Ba2 Si3 Zn1 (No. 69), neutral missing barium atom (v_Ba) (next to 8 Si and 4 Zn), 24-atom host supercell by HISS -> D(E) averaged from about 0.4 eV below to about 0.4 eV above E_F 0.242 states/eV per atom
Ba2 Ir3 O9 (No. 197) by BEEF-vdW -> D(E) averaged from about 0.4 eV below to about 0.4 eV above E_F 0.634 states/eV per atom
Fe3Al2Si (P-3m1), In substituting for Si, 1 in 9 by DFT-PBEsol -> D(E) averaged from about 0.4 eV below to about 0.4 eV above E_F 0.934 states/eV per atom, spin polarisation in the vicinity of the Fermi level -34.61 %, total spin magnetic moment of the cell 9.912 Bohr magnetons, maximum atom-resolved spin moment 0.559 Bohr magnetons
CsCl-type VRu, zinc replacing vanadium (Zn_V), 1 out of 16 by optB88-vdW -> D(E) averaged from about 0.4 eV below to about 0.4 eV above E_F 1.377 states/eV per atom
C4 Hf1 N4 Ti7 (No. 160) by revTPSS -> D(E) averaged from about 0.4 eV below to about 0.4 eV above E_F 0.291 states/eV per atom
Ir9 Sc1 Ti2 (No. 123), neutral missing iridium atom (v_Ir) (site 1 of 4), 48-atom host supercell by r²SCAN+rVV10 -> D(E) averaged from about 0.4 eV below to about 0.4 eV above E_F 0.808 states/eV per atom
Au1 Cu1 Sn1 (No. 216) by mBEEF -> D(E) averaged from about 0.4 eV below to about 0.4 eV above E_F 0.341 states/eV per atom
HfZrAs2S2 (C2), Ge substituting for As, 1 in 10 by BEEF-vdW -> D(E) averaged from about 0.4 eV below to about 0.4 eV above E_F 0.212 states/eV per atom
Cs1 S2 Yb1 (No. 194) by r²SCAN+SOC -> D(E) averaged from about 0.4 eV below to about 0.4 eV above E_F 2.317 states/eV per atom
Ca1 Ru1 Zn1 (No. 12), zirconium replacing calcium (Zr_Ca), 1 out of 12 by DFT-HSE06 (remark: doubtful: this method may have relaxed the cell to another structure than the given one) -> D(E) averaged from about 0.4 eV below to about 0.4 eV above E_F 0.421 states/eV per atom
SrNiGe2 (P2/m), neutral Ni interstitial, 32-atom cell by DFT-PBEsol -> D(E) averaged from about 0.4 eV below to about 0.4 eV above E_F 0.445 states/eV per atom
Cl6 Fr2 Mo1 (No. 225) by MS0 -> D(E) averaged from about 0.4 eV below to about 0.4 eV above E_F 0.451 states/eV per atom, spin polarisation in the vicinity of the Fermi level 100 %, maximum atom-resolved spin moment 1.753 Bohr magnetons
PtCu5Zn6 (Immm) by DFT-r2SCAN (remark: doubtful: it relaxed to a cell whose proportions differ from the given one's by over 8%) -> D(E) averaged from about 0.4 eV below to about 0.4 eV above E_F 0.255 states/eV per atom
tetragonal Nb4N3, lead replacing niobium (Pb_Nb) (5-fold site), 5% Pb doping by DFT-HSE06 -> D(E) averaged from about 0.4 eV below to about 0.4 eV above E_F 0.303 states/eV per atom
La2Pd6BSn (C2/m), neutral Kr interstitial, 30-atom cell by MVS -> D(E) averaged from about 0.4 eV below to about 0.4 eV above E_F 0.433 states/eV per atom
Ca3 La5 Se8 (No. 166), neutral missing calcium atom (v_Ca), 32-atom host supercell by DFT-PBEsol -> D(E) averaged from about 0.4 eV below to about 0.4 eV above E_F 0.430 states/eV per atom
Ni6 Sn1 Y12 (No. 204) by DFT-PBEsol -> D(E) averaged from about 0.4 eV below to about 0.4 eV above E_F 0.840 states/eV per atom
Ca3 Ga3 Pt1 Sn2 (No. 157), neutral missing tin atom (v_Sn), 27-atom host supercell by DFT-HSE06 -> D(E) averaged from about 0.4 eV below to about 0.4 eV above E_F 0.280 states/eV per atom
Al2 Ta1 (No. 62) by DFT-PBEsol -> D(E) averaged from about 0.4 eV below to about 0.4 eV above E_F 0.404 states/eV per atom
Nb1 S12 Se4 Ta1 W6 (No. 44) by r²SCAN+D3(BJ) -> D(E) averaged from about 0.4 eV below to about 0.4 eV above E_F 0.195 states/eV per atom, mixing enthalpy with respect to P-6m2 NbW3S6Se2 and P-6m2 TaW3S6Se2 -0.276 meV atom⁻¹
Ca2AgGa3Ge4 (C222), Li substituting for Ga (4-fold site), 1 in 9 by DFT-r2SCAN -> D(E) averaged from about 0.4 eV below to about 0.4 eV above E_F 0.257 states/eV per atom
B4 Co4 Mg1 Sc1 (No. 123), neutral boron antisite on the cobalt site (B_Co), 40-atom host supercell by TASK -> D(E) averaged from about 0.4 eV below to about 0.4 eV above E_F 0.411 states/eV per atom
corundum-type titanium(III) oxide, chromium replacing titanium (Cr_Ti), 25% Cr doping by PBEsol+SOC -> D(E) averaged from about 0.4 eV below to about 0.4 eV above E_F 0.546 states/eV per atom, total spin magnetic moment of the cell 2.346 Bohr magnetons, maximum atom-resolved spin moment 2.456 Bohr magnetons, maximum magnitude of the site-projected orbital moment 0.033 Bohr magnetons
Ca2 Ga4 Sn1 Zn3 (No. 21), nickel replacing zinc (Ni_Zn) (8-fold site), 1 out of 9 by DFT-HSE06 -> D(E) averaged from about 0.4 eV below to about 0.4 eV above E_F 0.220 states/eV per atom